Simulation summary

## NaBiSn₂O₆ [P4mm, #99]
GW (G0W0@PBE) results
computed direct band gap: 2.918 eV